DFT results

Sn₂InN (R3m, No. 160) / AM05 / mean density of states in a window of roughly ±0.2 eV centred on EF: 0.380 states/eV per atom / avg. Fermi velocity vF: 8.188 10⁵ m/s
ZrAg2In (P2/m) / PET-OMat-S (machine-learned potential) / formation energy from the elements: -0.08 eV atom⁻¹
Na2SrI4 (C2/m) / r2SCAN meta-GGA (remark: without LO-TO splitting) / top zone-centre optical mode: 158 cm⁻¹
LaFBrI (R3m, No. 160) / vdW-DF-C09 / lowest Γ-point phonon frequency excluding acoustic modes (imaginary reported as negative): 81.65 cm⁻¹
Ba2ZrGeO6 (Fm-3m) / PET-OMat-S (machine-learned potential) / orientation-averaged phonon thermal conductivity at 300 K: 7.526 W/m-K / direction-averaged lattice contribution to the thermal conductivity at 300 K with every element isotopically pure: 7.602 W/m-K
In₅B₂Sb₇ (I4̄m2, No. 119) / r2SCAN meta-GGA / mean atomic volume: 29.9 Å^3/atom
ordered Na₀.₅Li₀.₅VS₂ (P3̄m1, No. 164) / HSE06 hybrid DFT (remark: without LO-TO splitting) / top zone-centre optical mode: 478 cm⁻¹
ordered In₀.₅Ga₀.₅BN₂ (I4̄2m, No. 121) / DFT (PBEsol) / static k value: 13.6
Ga₅AlN₆ (P3m1, No. 156) / DFT (PBEsol) / static k value: 10.1
Mo₃Si₄ (I4/mmm, No. 139) / DFT (PBEsol) / electrical resistivity at 300 K: 37.4 μΩ·cm
HfZrMoRh (P4mm, No. 99), at 6 GPa / r2SCAN meta-GGA / mean atomic volume: 17.3 Å^3/atom
HfAuAl (P63/mmc) / HSE06 hybrid DFT / elastic constant C33: 175.9 GPa / elastic constant C44: 84.26 GPa / νH: 0.277 / longitudinal acoustic velocity (polycrystalline average): 4.434 km s⁻¹ / vt (polycrystal): 2.462 km s⁻¹ / elastic Debye temperature θD: 311.4 K